DFT results

ordered In0.75Al0.25P in P-4m2; DFT-PBEsol (remark: doubtful); low-frequency dielectric constant 13.3
YNbO4 in P2/c; DFT-PBEsol; low-frequency dielectric constant 17.1
CaMg2Sb2 in P-3m1; DFT-PBE; low-frequency dielectric constant 17.6
AlB2N3 in Imm2, +1.5% shear strain between [010] and [001]; DFT-PBE; low-frequency dielectric constant 9.0